First-principles data

nickel trifluoride in R3̄ by r2SCAN+U → magnetization M 0.2 Bohr magnetons per atom
ScNiPH in P3m1 by r2SCAN → magnetization M 0.0 Bohr magnetons per atom
KSrP in P-62m by r2SCAN+rVV10 → magnetization M 0.0 Bohr magnetons per atom
YRuP in P6₃/mmc by r2SCAN → magnetization M 0.0 Bohr magnetons per atom